Simulation summary

orthorhombic NbIr (#65)
functional: MACE-MPA-0 (machine-learned potential)
lowest optical phonon frequency at Γ (imaginary shown as negative): -47.70 cm⁻¹

orthorhombic Fr3CsPt2H4 (#38), +3% (100) biaxial strain
functional: HSE06
lowest optical phonon frequency at Γ (imaginary shown as negative): 12.44 cm⁻¹

HfAuCu4 (F-43m), at 8 GPa
functional: WC
lowest optical phonon frequency at Γ (imaginary shown as negative): 126.9 cm⁻¹

rhombohedral LaLuO3 (#148)
functional: r2SCAN
lowest optical phonon frequency at Γ (imaginary shown as negative): 110.7 cm⁻¹
mean κ_lat (T = 300 K): 6.115 W/(m K)
κL (⊥ c, 300 K): 6.445 W/(m K)
c-axis lattice thermal conductivity at 300 K: 5.455 W/(m K)
isotopically pure lattice thermal conductivity κ_pure at 300 K, averaged over x, y and z: 6.116 W/(m K)

tetragonal ordered Zn0.25Hg0.75Se (#121)
functional: r2SCAN
lowest optical phonon frequency at Γ (imaginary shown as negative): 19.91 cm⁻¹
mean κ_lat (T = 300 K): 0.635 W/(m K)
κL (⊥ c, 300 K): 0.668 W/(m K)
c-axis lattice thermal conductivity at 300 K: 0.569 W/(m K)
isotopically pure lattice thermal conductivity κ_pure at 300 K, averaged over x, y and z: 0.635 W/(m K)

In2Ga2P3Sb (Amm2)
functional: HSE06
lowest optical phonon frequency at Γ (imaginary shown as negative): 39.44 cm⁻¹

B8 AlAs, -1% axial strain in the [0001] direction
functional: PET-OMat-S (machine-learned potential)
lowest optical phonon frequency at Γ (imaginary shown as negative): 143.3 cm⁻¹

Al5P3BiSb (R3m)
functional: SevenNet-0 (machine-learned potential)
lowest optical phonon frequency at Γ (imaginary shown as negative): 28.66 cm⁻¹

orthorhombic CaAu2GeS4 (#23), at the lattice parameters of CaAg2GeS4
functional: PBEsol
lowest optical phonon frequency at Γ (imaginary shown as negative): -28.00 cm⁻¹

tetragonal TiNbMoZn (#99), -2% axial strain in the [001] direction
functional: PET-OMat-S (machine-learned potential)
lowest optical phonon frequency at Γ (imaginary shown as negative): 136.4 cm⁻¹

Mg2LiTlSe4 (Cm)
functional: r2SCAN
lowest optical phonon frequency at Γ (imaginary shown as negative): 41.99 cm⁻¹

rhombohedral CaZnAsCl (#166)
functional: LDA
lowest optical phonon frequency at Γ (imaginary shown as negative): 41.86 cm⁻¹

rhombohedral ordered Cd0.4Zn0.6Se (#160)
functional: PBEsol
lowest optical phonon frequency at Γ (imaginary shown as negative): 26.53 cm⁻¹

monoclinic CdZn2HgSeTe3 (#8), -1% (001) biaxial strain
functional: PBEsol
lowest optical phonon frequency at Γ (imaginary shown as negative): 23.80 cm⁻¹

tetragonal Y2SiMoO8 (#82)
functional: PBEsol
lowest optical phonon frequency at Γ (imaginary shown as negative): 85.73 cm⁻¹
one-third of the trace of the high-frequency dielectric tensor: 4.758
directionally averaged long-wavelength refractive index: 2.181
linear birefringence (e-ray index minus o-ray index): -0.095

delta-Al3Ni2, uniaxial strain ∥ [11-20]: -3%, transverse dimensions constant
functional: PBEsol
lowest optical phonon frequency at Γ (imaginary shown as negative): 210.1 cm⁻¹

trigonal VTi2SiC4 (#156)
functional: GFN1-xTB (tight binding)
lowest optical phonon frequency at Γ (imaginary shown as negative): 75.42 cm⁻¹

tetragonal Y2PdAg (#123)
functional: r2SCAN
lowest optical phonon frequency at Γ (imaginary shown as negative): 81.52 cm⁻¹

tetragonal Hf3Te2 (#139), +1.5% (001) biaxial strain
functional: HSE06+D3(BJ)
lowest optical phonon frequency at Γ (imaginary shown as negative): 68.94 cm⁻¹

trigonal Ga3Al3P2Sb4 (#156), +0.75% axial strain in the [11-20] direction
functional: PBEsol
lowest optical phonon frequency at Γ (imaginary shown as negative): 30.03 cm⁻¹

Mg3BN3 (P4/mmm), -1.5% biaxial strain in the (001) plane
functional: r2SCAN
lowest optical phonon frequency at Γ (imaginary shown as negative): 153.3 cm⁻¹

Al3InAs4 (P-43m)
functional: r2SCAN
lowest optical phonon frequency at Γ (imaginary shown as negative): 76.00 cm⁻¹
one-third of the trace of the high-frequency dielectric tensor: 8.995
directionally averaged long-wavelength refractive index: 2.999
linear birefringence (e-ray index minus o-ray index): 0.000

CrB-type ScSi (#63), uniaxial strain ∥ [010]: -3%, transverse dimensions constant
functional: GAM
lowest optical phonon frequency at Γ (imaginary shown as negative): 234.9 cm⁻¹

rhombohedral Cd3HgSeTe3 (#160)
functional: Stillinger-Weber (force field)
lowest optical phonon frequency at Γ (imaginary shown as negative): 33.12 cm⁻¹

MgZn3Te4 (P3m1)
functional: PET-OMat-S (machine-learned potential)
lowest optical phonon frequency at Γ (imaginary shown as negative): 29.95 cm⁻¹

cubic Ba2ZrMnO6 (#225)
functional: PBEsol
remark: not the ground state
lowest optical phonon frequency at Γ (imaginary shown as negative): 126.4 cm⁻¹

triclinic AuSeCl (#2), at the lattice parameters of AuSCl
functional: r2SCAN+D3(BJ)
lowest optical phonon frequency at Γ (imaginary shown as negative): 49.48 cm⁻¹

monoclinic RuPSe (#14), +1.5% (001) biaxial strain
functional: PBEsol
lowest optical phonon frequency at Γ (imaginary shown as negative): 131.7 cm⁻¹

cubic Ni7Cu (#225)
functional: MACE-MPA-0 (machine-learned potential)
lowest optical phonon frequency at Γ (imaginary shown as negative): 128.4 cm⁻¹

orthorhombic Pb2SrS3 (#71), at the lattice parameters of Ba2SrS3
functional: HSE06
lowest optical phonon frequency at Γ (imaginary shown as negative): -98.85 cm⁻¹

HgBi2F8 (C2/m)
functional: r2SCAN
lowest optical phonon frequency at Γ (imaginary shown as negative): 50.93 cm⁻¹

TiNbNi2Zn2 (P-3m1), +2% uniaxial strain along [1-100], other dimensions held
functional: r2SCAN
lowest optical phonon frequency at Γ (imaginary shown as negative): 102.4 cm⁻¹